DFT results

[r2SCAN] Cs3RbTe2O8 [P-3m1]: electrons per atom (filled shells, Te 5p) = 1.4, band centre from the valence band top (filled shells, Te 5p) = -3.31 eV, electrons per atom (filled shells, O 2p) = 5.0, band centre from the valence band top (filled shells, O 2p) = -1.05 eV
[r2SCAN] Nb5Ga [Cmmm]: mean Bader charge (Nb) = 0.17 e, mean Bader charge (Ga) = -0.85 e
[r²SCAN+U] K2CeAcO4 [P2/m]: field gradient Vzz (Ac) = 47.0 ×10²¹ V/m², field gradient's asymmetry (Ac) = 0.31
[r2SCAN] CeAgOTe [P4/nmm]: theoretical band gap = 0.74 eV
[r2SCAN] Zr2Ni3Si5 [Ibam]: unscreened plasma energy of free electrons = 2.49 eV, lowest plasmon = 19.09 eV, sunlight absorbed by an opaque piece = 44 %, daylight through a 10 nm film = 23 %, width of hyperbolic range = 0.00 eV, mean interband ε2 from 800 to 2500 nm = 42
[r2SCAN] K4TlF5 [I4/m]: theoretical least direct gap = 4.96 eV, theoretical band gap with spin-orbit coupling = 4.39 eV
[r²SCAN+rVV10] 1T-tantalum(IV) selenide: bulk modulus = 44 GPa; vs lab value: TaSe2 (phase not stated): bulk modulus = 44 GPa
[r²SCAN+rVV10] Ba2NCl [R-3m]: hole mass (in the ab plane) = 1.8 m_e, hole mass (along c) = 3.1 m_e